DFT results

Ir2Au (I4/mmm) by DFT (r2SCAN) => V/N 15.4 Å^3/atom